[r2SCAN] ν-samarium borate: rms displacement along one axis at 298 K (Sm) = 0.068 Å, rms displacement along one axis at 298 K (B) = 0.075 Å, rms displacement along one axis at 298 K (O) = 0.091 Å